First-principles data

At the r2SCAN+rVV10 level, the (110) surface plane of anti-Th3P4-type Pr4Bi3 (top layer a half-occupied layer of Pr, then Bi) shows an outward relaxation of surface Pr atoms relative to the slab center of -0.34 angstrom.